When In3Se2SF3 [R32] is calculated with DFT-PBEsol (remark: doubtful), the mean electronic relative permittivity is 7.591 and the long-wavelength refractive index (mean over directions) is 2.755.